Computed values

## wurtzite AlN with Gd on 8.33% of the cation sites, (0001) film at +1% biaxial strain, one quasi-random Al44Gd4N48 cell
PBEsol results
remark: not checked against measurements
static permittivity perpendicular to c (at fixed strain): 9.26
static permittivity along c (at fixed strain): 11.30

## amorphous Al2O3 with 7.2 OH per nm², reaction MoCl5 → MoCl4* + Cl* at a full inhibitor layer of butylphosphonic acid (bound by BuPO3H2 + OH* → PC4H10O3* + H2O; 5.4 per nm²), less one molecule per cell,, 1.11 nm² cell, gas at 10 Pa
transition-state theory on r2SCAN+rVV10 results
remark: not checked against measurements; a surface atom is drawn up, over an unknown barrier; an unconfirmed saddle; one patch of a glass that a learned potential made; the product can fall back, so it assumes a further step that takes 1 s; the reference layer relaxed to a lower form; the slab has a lower form; with estimated vibrations
log10 of the net rate per site in s⁻¹, ignoring competing reactions (250 °C): -8.9
log10 of the net rate per site in s⁻¹, ignoring competing reactions (400 °C): -7.6
log10 of the net rate per site in s⁻¹, ignoring competing reactions (550 °C): -8.3

## rutile TiO2 supercell (8 formula units) containing 2 interstitial H plus 2 La substituting for Ti, lowest arrangement found, stress-free, space group P-1, the ideal rutile cell's axes a ≤ b
r2SCAN+rVV10 results
remark: not checked against measurements; the rutile cell is probably only metastable; the rutile cell is partly reconstructed; functionals disagree on whether it's polar; undoped rutile TiO2 comes out much too soft; includes local shifts around the defects
ionic polarization from formal charges: 0.0 μC/cm²

## TiO2 in the rutile structure, (100) film at -0.5% biaxial strain, space group Pnnm, the ideal rutile cell's axes
r2SCAN+rVV10 results
remark: this method missed its lab check; r2SCAN+rVV10 missed a lab check of how strain shifts anatase's soft mode; undoped rutile TiO2 comes out much too soft
soft-mode frequency along a: 114 cm-1
soft-mode frequency along b: 123 cm-1
soft-mode frequency along c: 123 cm-1
soft-mode share of the ionic permittivity along a: 0.98
soft-mode share of the ionic permittivity along b: 0.98
soft-mode share of the ionic permittivity along c: 1

## bixbyite indium oxide, point defect Mg_i, in the lowest form on its migration path
r2SCAN results
remark: not checked against measurements
relaxation volume (charge +2, Fermi level at the valence band top): 7.5 Å³
relaxation volume (charge +2, Fermi level at the conduction band bottom): 18.3 Å³

## bare NiAl(110) surface, surface Al atom (bonded to 6 Ni and 3 Al, and to F of the adsorbate; 0.1 Å above the adsorbate-free surface's top heavy atom) beside reacted ClF3 (split into Cl (on Al and Ni) and 3 × F (on Al)), coverage 1.08 per nm²
RPBE ΔSCF on r2SCAN+rVV10 geometries results
remark: its lab check passed, but had no case like this; its calibration, in a metal, may not carry over; other products may be lower
core-level Al 2p3/2 binding energy (from the Fermi level, calibrated to one measured line): 72.94 eV

## amorphous HfO2 with 6.7 OH per nm², reaction OH* + triazole → C2H2N3* + H2O (triazole = 1,2,4-triazole), 1.19 nm² cell, gas at 10 Pa
transition-state theory on HSE06-D3(BJ)//r2SCAN+rVV10 results
remark: not checked against measurements; one patch of a glass that a learned potential made
Arrhenius activation energy of desorption of the gaseous product (250 °C): 0.56 eV
log10 of the rate constant of desorption of the gaseous product in s⁻¹ (250 °C): 11.8

## gas-phase ion-pair dissociation e⁻ + TiOF2 → TiOF⁺ + F⁻ + e⁻
ωB97M-V//ωB97X-D3(BJ) results
remark: not checked against measurements
thermochemical threshold energy at 0 K: 10.82 eV

## amorphous In-Zn oxide (In:Zn = 1:1), O atom (bonded to 4 In; 1.66 Å from the defect) at interstitial H (charge +1; as a hydroxyl; nearest metals Zn at 2.4 Å, In at 2.5 Å, Zn at 2.6 Å, In at 2.6 Å and In at 2.7 Å)
r2SCAN results
remark: such values missed their lab check; a learned potential made the glass; the sign means little, as η is near 1
quadrupole coupling C_Q of ¹⁷O: 1.26 MHz
field-gradient asymmetry η: 0.99

## low-density amorphous InGaZnO4 (5.24 g/cm³), Zn atom (bonded to 4 O; 3.86 Å from the defect) at interstitial H (charge +1; as a hydroxyl; nearest metals Zn at 2.4 Å, Zn at 2.5 Å, In at 2.7 Å, Ga at 3.5 Å and In at 3.6 Å)
LAK on r2SCAN geometries results
remark: such values missed their lab check; a learned potential made the glass
quadrupole coupling C_Q of ⁶⁷Zn: 32.6 MHz

## rock salt Al0.67Sc0.33N with Y on 12.5% of the cation sites, stress-free, one quasi-random Al26Sc16Y6N48 cell
PBEsol results
remark: the same calculation in r2SCAN+rVV10 missed its lab check
energy relative to the wurtzite phase: 64.6 meV per formula unit

## amorphous In-Ga-Zn-O (In:Ga:Zn = 2:3:1), O atom (bonded to 1 In and 2 Ga; to 3 Ga without the defect; 3.26 Å from the defect) at interstitial H (charge -1; as a hydroxyl; nearest metals Zn at 2.5 Å, Ga at 2.5 Å, Ga at 2.6 Å, Ga at 2.8 Å and Ga at 3.2 Å)
r2SCAN results
remark: such values missed their lab check; a learned potential made the glass; metals trap two of the electrons, and in HSE06 such forms are almost never as stable as charge +1
quadrupole coupling C_Q of ¹⁷O: 4.99 MHz
field-gradient asymmetry η: 0.31